Simulation summary

Compound; Symmetry; Functional; Result; lab value
alpha-Cr2O3; -; r2SCAN; "density 5.213 g/cc; average distance from each atom to its closest neighbor 1.966 Å; lattice parameter along the a axis 4.955 Å; c 13.66 Å; ⟨d⟩ from the Cr site to its 3 NNs 1.966 Å"; density 5.2 g/cm³ (hexagonal), a = 4.961, c = 13.599 Å
tetragonal O6Pb2TiV; P4/mmm, no. 123; PBE; "density 8.264 g/cc; average distance from each atom to its closest neighbor 2.127 Å; lattice parameter along the a axis 3.929 Å; c 7.931 Å; ⟨d⟩ from the V site to its 6 NNs 1.965 Å"; -
monoclinic Ba2BiO6Sb; -; r2SCAN; "density 7.405 g/cc; average distance from each atom to its closest neighbor 2.180 Å; lattice parameter along the a axis 10.47 Å; unit-cell edge length b 6.042 Å; c 6.096 Å; conventional unit-cell parameter β 125.3 °"; -
CuMnSb; I-4m2; PBE; "density 7.059 g/cc; average distance from each atom to its closest neighbor 2.638 Å; lattice parameter along the a axis 4.317 Å; c 6.064 Å; ⟨d⟩ from the Cu site to its 8 NNs 2.638 Å"; -